Simulation summary

- B2 cobalt monosilicide, -0.5% strain applied along the [001] axis: PBEsol density of states within about 0.2 eV of the Fermi level 0.897 states/eV per atom, mean Fermi velocity 2.588 10⁵ m/s, spin polarisation near the Fermi level -52.42 %, largest spin moment on one atom 0.473 μB, energy relative to the unstrained cell -0.154 meV/atom, uniaxial stress, positive in tension 0.403 GPa
- titanium tantalum vanadium carbide (Ti₄TaV₃C₄) (space group R3m): PBEsol theoretical band gap 0.0 eV
- zirconium molybdenum silicide (ZrMoSi₆) (space group P4/mmm), at the lattice parameters of ZrMoAl₆: HSE06 density of states within about 0.2 eV of the Fermi level 0.544 states/eV per atom, spin polarisation near the Fermi level 8.32 %, largest spin moment on one atom 0.778 μB
- strontium lead tin oxide (SrPb₂SnO) (space group P4/mmm): MACE-MPA-0 (machine-learned potential) (remark: without LO-TO splitting) highest zone-center phonon 305 cm⁻¹
- HPbSI (space group C2/m): r²SCAN+rVV10 highest zone-centre vibration of the computed cell 2641 cm⁻¹
- ZrPt₂SSe₅ (space group P3m1): rVV10 formation energy -0.7 eV per atom
- YCuSnSe₂S (space group Cc), +2.4% biaxial strain parallel to (100), zero out-of-plane strain: r²SCAN lowest optical phonon at the zone centre (negative if imaginary) 47.03 cm⁻¹, mean electronic relative permittivity 8.370, long-wavelength refractive index (mean over directions) 2.893
- CsLiMgS2 (space group C2/m): HSE06 theoretical band gap 4.2 eV